Calculated properties

At the HSE06 hybrid DFT level, TaCrSiC3 (P3m1) shows a formation energy from the elements of 0.19 eV/atom. At the SCAN level, RuPdSi (F-43m) shows a formation energy from the elements of -0.50 eV/atom.